Computed values

polar orthorhombic (Pca21) Hf0.5Zr0.5O2 with Ba on 3.12% of the cation sites and compensating vacancies on 1.56% of the O sites, (111) film at +3% biaxial strain, one quasi-random Zr16Hf15BaO63 cell, uniform polarization reversal with the polar and spacer layers swapping roles by r²SCAN+rVV10 (remark: not checked against measurements) -> switching barrier 53.2 meV per formula unit, energy of the reversed state relative to the start, with the dopants left in place 11.6 meV per formula unit, spontaneous polarization (half the charge switched along c) 40.7 μC/cm², spontaneous polarization (normal to the film) 22.9 μC/cm²
polar orthorhombic (Pca21) Hf0.75Zr0.25O2 with Ca on 6.25% of the cation sites and compensating vacancies on 3.12% of the O sites, stress-free, one quasi-random Hf23Zr7Ca2O62 cell, uniform polarization reversal with the polar and spacer layers swapping roles by DFT-r2SCAN (remark: not checked against measurements) -> switching barrier 63.0 meV per formula unit, energy of the reversed state relative to the start, with the dopants left in place 43.8 meV per formula unit, spontaneous polarization (half the charge switched along c) 44.6 μC/cm²
Mg and W co-doped wurtzite GaN (6.25% and 2.08% of cation sites, respectively), zero stress, one Ga44Mg3WN48 SQS supercell, coherent switching path through the planar layered-hexagonal structure by HSE06 on r²SCAN+rVV10 geometries (remark: not checked against measurements) -> switching barrier 415.6 meV per formula unit
polar orthorhombic (Pca21) ZrO2 with Sc on 6.25% of the cation sites, compensating vacancies on 1.56% of the O sites and uncompensated vacancies on 3.12% of the O sites, stress-free, one quasi-random Zr30Sc2O61 cell, uniform polarization reversal with oxygen crossing the cation planes, through Pbcm by DFT-PBEsol (remark: not checked against measurements) -> switching barrier 127.6 meV per formula unit, energy of the reversed state relative to the start, with the dopants left in place 12.5 meV per formula unit, spontaneous polarization (half the charge switched along c) 65.8 μC/cm²